Calculated properties

DFT-r2SCAN run on SnSi3 (space group Pmmn), -0.75% biaxial strain in the (010) plane finished: atomic volume = 23 A^3/atom